1. TlCuCoCl4 (I-4, tetragonal): r2SCAN+U+rVV10 shifted to the HSE06 gap threshold energy for direct absorption of 1 per micrometer 2.95 eV, calculated absorption onset energy minus bandgap 0.05 eV, threshold energy for direct absorption of 10 per micrometer 3.30 eV, direct optical absorption coefficient α at λ = 589 nm 0.00 per μm, ideal PCE at 0.5 μm absorber thickness (direct transitions only) 5.0 %
2. C16H16BrNO5 (P21, monoclinic): r2SCAN+rVV10 shifted to the HSE06 gap threshold energy for direct absorption of 1 per micrometer 4.27 eV, calculated absorption onset energy minus bandgap 0.07 eV, threshold energy for direct absorption of 10 per micrometer 4.27 eV, direct optical absorption coefficient α at λ = 589 nm 0.00 per μm, ideal PCE at 0.5 μm absorber thickness (direct transitions only) 0.0 %
3. Mn(BF4)2 (Pnma, orthorhombic): r2SCAN+U shifted to the HSE06 gap threshold energy for direct absorption of 1 per micrometer 8.56 eV, calculated absorption onset energy minus bandgap 0.72 eV, threshold energy for direct absorption of 10 per micrometer 9.79 eV, direct optical absorption coefficient α at λ = 589 nm 0.00 per μm, ideal PCE at 0.5 μm absorber thickness (direct transitions only) 0.0 %
4. K3Pm3NpS8 (R-3m, rhombohedral): r2SCAN+rVV10 shifted to the HSE06 gap (remark: 4f levels left out) threshold energy for direct absorption of 1 per micrometer 3.42 eV, calculated absorption onset energy minus bandgap 0.44 eV, threshold energy for direct absorption of 10 per micrometer 4.22 eV, direct optical absorption coefficient α at λ = 589 nm 0.00 per μm, ideal PCE at 0.5 μm absorber thickness (direct transitions only) 0.8 %
5. SrGa2TiO6 (C2/c, monoclinic): r2SCAN shifted to the HSE06 gap threshold energy for direct absorption of 1 per micrometer 5.50 eV, calculated absorption onset energy minus bandgap 0.16 eV, threshold energy for direct absorption of 10 per micrometer 5.85 eV, direct optical absorption coefficient α at λ = 589 nm 0.00 per μm, ideal PCE at 0.5 μm absorber thickness (direct transitions only) 0.0 %
6. Be2TeS (I-42d): r2SCAN shifted to the HSE06 gap threshold energy for direct absorption of 1 per micrometer 4.13 eV, calculated absorption onset energy minus bandgap 1.14 eV, threshold energy for direct absorption of 10 per micrometer 4.72 eV, direct optical absorption coefficient α at λ = 589 nm 0.00 per μm, ideal PCE at 0.5 μm absorber thickness (direct transitions only) 0.1 %
7. LiB2N2H11 (P21/c): r2SCAN+rVV10 shifted to the HSE06 gap threshold energy for direct absorption of 1 per micrometer 6.48 eV, calculated absorption onset energy minus bandgap 0.12 eV, threshold energy for direct absorption of 10 per micrometer 7.98 eV, direct optical absorption coefficient α at λ = 589 nm 0.00 per μm, ideal PCE at 0.5 μm absorber thickness (direct transitions only) 0.0 %
8. C12H10Cl2CuN2O5 (P-1, triclinic): r2SCAN+rVV10 shifted to the HSE06 gap threshold energy for direct absorption of 1 per micrometer 3.49 eV, calculated absorption onset energy minus bandgap 0.45 eV, threshold energy for direct absorption of 10 per micrometer 4.06 eV, direct optical absorption coefficient α at λ = 589 nm 0.00 per μm, ideal PCE at 0.5 μm absorber thickness (direct transitions only) 1.5 %